Simulation summary

## hydroxylated (-111) face of monoclinic-phase HfO2 bearing 2.3 terminal and 2.3 bridging OH groups per square nanometer, C atom (in C9H24HfN3; bonded to 3 H and N; one of 3 alike) of the adsorbed product of the step O-H* + Hf(NEtMe)4 → O-Hf(NEtMe)3* + HNEtMe, areal coverage of 0.76 per square nanometer
r2SCAN on r2SCAN+rVV10 geometries results
remark: the product may have lower forms
ground-state Bader charge of C: 0.38 e
Q_Bader of C (final state, incl. core-hole charge): -0.74 e
core-hole-induced increase in the adsorbate's Bader electron count (overestimates CT): 0.17
CLS_max − CLS_min for C 1s over like atoms (initial state): 0.09 eV